First-principles data

Sc(MeCp)3 adsorbed on α-cristobalite SiO2(101) with 4.9 single silanols per nm², coverage 0.61 per nm², intact
functional: rev-vdW-DF2//r²SCAN+rVV10
remark: the same calculation in r2SCAN+rVV10 missed its lab check; partly dissociated, with a bond stretched by over 18%
adsorption energy (negative if bound): -0.98 eV

Zr(NEtMe)4 adsorbed on bare Si(100), with buckled dimers (p(2×2)), coverage 0.42 per nm², intact
functional: HSE06-D3//r²SCAN+rVV10
remark: the same calculation in r2SCAN+rVV10 missed its lab check; partly dissociated, with a bond stretched by over 18%
adsorption energy (negative if bound): -4.43 eV

Si(OEt)4 adsorbed on hydroxylated α-Al2O3(0001), with 15.3 bridging OH per nm², coverage 0.73 per nm², intact
functional: HSE06-D3//r²SCAN+rVV10
remark: not checked against measurements
adsorption energy (negative if bound): -1.21 eV

SiCl4 on an a-HfO2 surface with an OH density of 6.7 nm⁻², coverage 0.84 per nm², intact
functional: RPA@PBEsol//r²SCAN+rVV10
remark: not checked against measurements; one small patch, and a learned potential made the glass; at best metastable, as a reacted form is lower in r2SCAN+rVV10
adsorption energy (negative if bound): -1.14 eV